Computed values

## Au2NiSb6 (No. 162), neutral V_Au center, 27-atom cell, μ_i = μ_i(pure element)
PBEsol results
formation enthalpy: 0.76 eV

## HfRhSn (No. 190), neutral Sn_Rh center (9-fold site), 36-atom cell, μ_i = μ_i(pure element)
r²SCAN results
formation enthalpy: 4.60 eV

## LaRhIn (P31m), neutral In vacancy, 27-atom cell, from the pure elements
HSE06 results
remark: doubtful: it includes the strain energy of another functional's geometry
formation enthalpy: 1.95 eV

## Cd2Cs2Po2S (No. 12), neutral S_i center, 28-atom cell, μ_i = μ_i(pure element)
PET-MAD-S 1.6 (machine-learned potential) results
formation enthalpy: 0.59 eV

## AlBa2O6Ru (No. 225), neutral V_Ba center, 30-atom cell, μ_i = μ_i(pure element)
SOGGA results
remark: not the ground state; doubtful: it includes the strain energy of another functional's geometry
formation enthalpy: 7.56 eV

## Ta2Zn3Al3 (Pmmm), neutral Zn-on-Al antisite (site 2 of 3), 32-atom cell, from the pure elements
PET-OMat-S (machine-learned potential) results
formation enthalpy: 0.00 eV

## Hf2SeTe3 (P-3m1), neutral Hf interstitial, 36-atom cell, from the pure elements
optB88-vdW results
remark: doubtful: it includes the strain energy of another functional's geometry
formation enthalpy: 0.02 eV

## HgGa2Se2Te2 (C2), neutral Se vacancy, 35-atom cell, from the pure elements
r2SCAN+SOC results
remark: doubtful: it includes the strain energy of another functional's geometry
formation enthalpy: 2.35 eV

## Ag4CaP2 (No. 65), neutral V_Ag center (12-fold site), 35-atom cell, μ_i = μ_i(pure element)
r²SCAN results
formation enthalpy: 0.43 eV

## BaPd2Ge (P63/mmc), neutral Pd-on-Ge antisite, 32-atom cell, from the pure elements
HSE06 results
remark: doubtful: it includes the strain energy of another functional's geometry
formation enthalpy: 0.83 eV

## LaMgSn (No. 129), neutral C_i center, 24-atom cell, μ_i = μ_i(pure element)
r2SCAN+rVV10 results
remark: doubtful: it includes the strain energy of another functional's geometry
formation enthalpy: 1.09 eV

## Co2Ti3W (No. 123), neutral V_Ti center (14-fold site), 24-atom cell, μ_i = μ_i(pure element)
r2SCAN+rVV10 results
formation enthalpy: 3.63 eV

## Ca2LiO6Ru (No. 14), neutral Ru_Li center, 40-atom cell, μ_i = μ_i(pure element)
HSE06 results
remark: doubtful: it includes the strain energy of another functional's geometry
formation enthalpy: -3.74 eV

## Br2Se2Zr (No. 12), neutral Se_i center, 30-atom cell, μ_i = μ_i(pure element)
vdW-DF results
remark: doubtful: it includes the strain energy of another functional's geometry
formation enthalpy: 1.61 eV

## Au12CuIn3 (P4/mmm), neutral Au vacancy (site 2 of 5), 32-atom cell, from the pure elements
r²SCAN results
formation enthalpy: 0.18 eV

## MgO6Zn5 (No. 6), neutral V_Zn center (site 2 of 5), 24-atom cell, μ_i = μ_i(pure element)
SevenNet-0 (machine-learned potential) results
formation enthalpy: 5.56 eV